Simulation summary

crystal	system	functional	remark	hafnium-177 hyperfine interaction tensor eigenvalue closest to zero [MHz]	hafnium-177 hyperfine interaction tensor eigenvalue with the middle absolute value [MHz]	¹⁷⁷Hf A-tensor eigenvalue of largest magnitude [MHz]
monoclinic HfO<sub>2</sub>	(Sn<sub>Hf</sub> + Zr<sub>Hf</sub>) complex, charge -1, spin 1/2, about C1 symmetry, nucleus: Hf with 7 O at 2.06 to 2.23 Å, 4.0 Å from the atom with the most spin	hybrid DFT (HSE06)	this charge is never the stable one; the isotropic part lacks core polarization	6.06	6.43	8.61